[PET-MAD-S 1.6 (machine-learned potential)] ordered W₀.₅Mo₀.₅O₃ [P4mm], ε_biax = -0.75% in the (001) plane: energy relative to the unstrained structure = 1.775 meV/atom, average of the two in-plane principal stresses (tension taken as positive) = -2.678 GPa
[GGA-PBEsol] ordered Cs₂Sn₀.₅Ge₀.₅Br₆ [R3̄m], sheared by +1.12% between the [11̄00] and [0001] axes: energy relative to the unstrained structure = 0.072 meV/atom, τ = 0.060 GPa
[GGA-PBEsol] wurtzite copper hydride, ε_biax = +2% in the (101̄0) plane: energy relative to the unstrained structure = 2.524 meV/atom, average of the two in-plane principal stresses (tension taken as positive) = 2.843 GPa
[GGA-PBEsol] HgIn [R-3m], +2.4% biaxial strain in the (0001) plane, other dimensions held (remark: doubtful): energy relative to the unstrained structure = 7.337 meV/atom
[r²SCAN] LiZrNbAg [Pmm2], +1% biaxial strain in the (100) plane (remark: doubtful): energy relative to the unstrained structure = 1.638 meV/atom
[MACE-MPA-0 (machine-learned potential)] ordered Cd₀.₆Hg₀.₄Te [R3m], ε_biax = -2% in the (100) plane: energy relative to the unstrained structure = 5.673 meV/atom, average of the two in-plane principal stresses (tension taken as positive) = -1.250 GPa
[GGA-PBEsol] Li₇SbO₆ [R3], sheared by +2.4% between the [11̄00] and [112̄0] axes: energy relative to the unstrained structure = 0.826 meV/atom, τ = 1.209 GPa
[GGA-PBEsol] Cs₂GeCl₃I₃ [R3m], [0001] axis strained uniaxially by -0.75%: energy relative to the unstrained structure = 0.236 meV/atom, uniaxial stress (tension positive) = -0.129 GPa
[PBE+D3(BJ)] indium monotelluride (InTe) [C2/m], ε_biax = -1.5% in the (001) plane: energy relative to the unstrained structure = 2.459 meV/atom, average of the two in-plane principal stresses (tension taken as positive) = -0.852 GPa
[PET-OMAD-S (machine-learned potential)] ordered ZnS₀.₇₅Se₀.₂₅ [P3m1], ε_biax = +1.5% in the (0001) plane: energy relative to the unstrained structure = 4.025 meV/atom, average of the two in-plane principal stresses (tension taken as positive) = 2.110 GPa
[MACE-MPA-0 (machine-learned potential)] ordered In₀.₅GaAl₀.₅O₃ [R3], ε_biax = +1% in the (0001) plane: energy relative to the unstrained structure = 2.687 meV/atom, average of the two in-plane principal stresses (tension taken as positive) = 4.063 GPa
[GGA-PBE] indium niobate (InNbO₄) [Cmmm], ε_biax = +3.6% in the (010) plane: energy relative to the unstrained structure = 48.25 meV/atom, average of the two in-plane principal stresses (tension taken as positive) = 15.28 GPa
[SevenNet-l3i5 (machine-learned potential)] Pt₄PbBi₂Sb [Pmm2], +3% biaxial strain parallel to (001), zero out-of-plane strain: energy relative to the unstrained structure = 25.91 meV/atom, average of the two in-plane principal stresses (tension taken as positive) = 5.473 GPa
[PET-OMat-S (machine-learned potential)] ordered Si₀.₅Ge₀.₅ [P6₃mc], ε_biax = -1.5% in the (0001) plane: energy relative to the unstrained structure = 5.592 meV/atom, average of the two in-plane principal stresses (tension taken as positive) = -2.781 GPa
[HSE03] ordered Sc₀.₅In₀.₅N [R3̄m], [0001] axis strained uniaxially by -4.5% (remark: doubtful: it includes the strain energy of another functional's geometry): energy relative to the unstrained structure = 31.76 meV/atom
[GGA-PBEsol] ordered Cd₀.₅Hg₀.₅S₀.₅Se₀.₅ [R3m], ε_biax = -1% in the (0001) plane: energy relative to the unstrained structure = 1.685 meV/atom, average of the two in-plane principal stresses (tension taken as positive) = -0.927 GPa
[MACE-MPA-0 (machine-learned potential)] Ba₂SrTi₃O₉ [P3̄m1], [112̄0] axis strained uniaxially by -1%: energy relative to the unstrained structure = 1.112 meV/atom, uniaxial stress (tension positive) = -2.796 GPa
[GGA-PBEsol] Sn₆SSe₃Te₂ [C2/m], ε_biax = +1.2% in the (001) plane: energy relative to the unstrained structure = 2.006 meV/atom, average of the two in-plane principal stresses (tension taken as positive) = 0.981 GPa
[SevenNet-l3i5 (machine-learned potential)] SmPd2Ga2 [I4/mmm], +2% biaxial strain in the (110) plane, other dimensions held (remark: doubtful: it relaxed to a cell whose proportions differ from the given one's by over 8%): energy relative to the unstrained structure = 9.564 meV/atom, average of the two in-plane principal stresses (tension taken as positive) = 3.769 GPa
[PET-OMat-S (machine-learned potential)] Hf2TiC3 [P2/m], -2.4% biaxial strain in the (001) plane: energy relative to the unstrained structure = 21.73 meV/atom, average of the two in-plane principal stresses (tension taken as positive) = -12.87 GPa
[PET-OMAD-S (machine-learned potential)] Mg₁₄SiBi [Amm2], ε_biax = +0.75% in the (001) plane: energy relative to the unstrained structure = 0.536 meV/atom, average of the two in-plane principal stresses (tension taken as positive) = 0.519 GPa
[revTPSS] InBN₂ [P4̄m2], [110] axis strained uniaxially by +1.5%: energy relative to the unstrained structure = 1.140 meV/atom, uniaxial stress (tension positive) = 2.815 GPa
[PET-OMat-S (machine-learned potential)] dysprosium tantalate (DyTaO₄) [P2/c], +2% biaxial strain parallel to (010), zero out-of-plane strain: energy relative to the unstrained structure = 12.55 meV/atom, average of the two in-plane principal stresses (tension taken as positive) = 7.624 GPa
[GGA-PBEsol] ordered Sn₀.₂Ge₀.₈Se [Cm], -3% biaxial strain parallel to (001), zero out-of-plane strain: energy relative to the unstrained structure = 18.54 meV/atom, average of the two in-plane principal stresses (tension taken as positive) = -4.514 GPa